First-principles data

Task: estimate the vdW-DF-cx result for the Li-V-Co-Al compound LiVCoAl [#216] (under biaxial strain of +2.4% in the (001) plane).
Answer: energy relative to the unstrained cell 10.65 meV/atom and mean in-plane stress, positive in tension 6.011 GPa

Task: estimate the SCAN result for half-Heusler ZrRhBi (under biaxial strain of -1% in the (001) plane).
Answer: energy relative to the unstrained cell 3.608 meV/atom and mean in-plane stress, positive in tension -2.530 GPa

Task: estimate the Tersoff (force field) result for wurtzite BeO [P63mc] (-0.75% biaxial strain in the (11-20) plane).
Answer: energy relative to the unstrained cell 1.365 meV/atom and mean in-plane stress, positive in tension -3.990 GPa

Task: estimate the r2SCAN+rVV10 result for Ga₂Al₃P₃As₂ [#160] (under biaxial strain of -0.5% in the (0001) plane).
Answer: energy relative to the unstrained cell 0.645 meV/atom and mean in-plane stress, positive in tension -0.982 GPa

Q: What does r²SCAN give for Al₃BP₃As [#25] (under biaxial strain of -0.75% in the (001) plane)?
A: The energy relative to the unstrained cell is 1.077 meV/atom and the mean in-plane stress, positive in tension is -1.253 GPa.

Q: What does r²SCAN give for Cs₂GeP₂ [#72] (-3.6% biaxial strain in (100), no Poisson relaxation)?
A: The energy relative to the unstrained cell is 19.05 meV/atom and the mean in-plane stress, positive in tension is -2.646 GPa.

Task: estimate the HSE06 result for the indium tin antimonide InSnSb [#186] ([0001] axis strained uniaxially by -1.2%).
Answer: energy relative to the unstrained cell 0.684 meV/atom and uniaxial stress, positive in tension -0.551 GPa

Q: What does PBEsol give for Al₂TeSe₄ [#87] (under biaxial strain of +1% in the (001) plane)?
A: The energy relative to the unstrained cell is 0.524 meV/atom and the mean in-plane stress, positive in tension is 0.395 GPa.